First-principles data

HSE06+D3(BJ)//r²SCAN+rVV10 gives a single Ge adatom on 1L-MoSe2 (remark: not checked against measurements; functionals disagree on its spin) a ΔE_ads from the free atom (negative = exothermic) of -1.370 eV. PBEsol gives Mn/Mo(110) (single adatom, 1.5% biaxial compression) (remark: the same calculation in r2SCAN+rVV10 missed its lab check on metal adatoms) a ΔE_ads from the free atom (negative = exothermic) of -3.705 eV. r²SCAN+rVV10 predicts that a single Ta adatom on Os(0001) (remark: this method missed its lab check on metal adatoms) has a ΔE_ads from the free atom (negative = exothermic) of -8.216 eV. RPBE predicts that F/Rh(110) (single adatom) (remark: not checked against measurements) has a ΔE_ads from the free atom (negative = exothermic) of -3.616 eV. PBEsol gives a single Mo adatom on Al(111) with 0.25 ML Ge substituted into the top layer (remark: the same calculation in r2SCAN+rVV10 missed its lab check on metal adatoms; the adatom is metastable, as it's lower once it enters or rearranges the surface; functionals disagree on its spin; the added element's arrangement is assumed) a ΔE_ads from the free atom (negative = exothermic) of -4.108 eV. RPBE gives a single Mn adatom on Nb(100) (remark: the same calculation in r2SCAN+rVV10 missed its lab check on metal adatoms; functionals disagree on its spin) a ΔE_ads from the free atom (negative = exothermic) of -3.196 eV. PBEsol gives an isolated Au adatom on Cu(100) under 1.5% biaxial tensile strain (remark: the same calculation in r2SCAN+rVV10 missed its lab check on metal adatoms) a ΔE_ads from the free atom (negative = exothermic) of -3.681 eV. HSE06+D3(BJ)//r²SCAN+rVV10 predicts that a single Pb adatom on 1L-MoTe2 (remark: the same calculation in r2SCAN+rVV10 missed its lab check on metal adatoms) has a ΔE_ads from the free atom (negative = exothermic) of -1.402 eV. RPBE gives a single W adatom on a single pseudomorphic layer of Mo on Ta(110) (remark: the same calculation in r2SCAN+rVV10 missed its lab check on metal adatoms; the added element's arrangement is assumed) a ΔE_ads from the free atom (negative = exothermic) of -5.922 eV. RPBE gives a single Si adatom on the bare W termination of WC(0001) (remark: not checked against measurements) a ΔE_ads from the free atom (negative = exothermic) of -4.514 eV. HSE06+D3(BJ)//r²SCAN+rVV10 gives a single Pb adatom on Si(111), with one H on each top Si atom (remark: the same calculation in r2SCAN+rVV10 missed its lab check on metal adatoms; it has partly or wholly broken a bond of the surface) a ΔE_ads from the free atom (negative = exothermic) of -1.476 eV. PBEsol gives a single Mn adatom on Ag(111) under 3% of biaxial tension (remark: the same calculation in r2SCAN+rVV10 missed its lab check on metal adatoms) a ΔE_ads from the free atom (negative = exothermic) of -2.293 eV.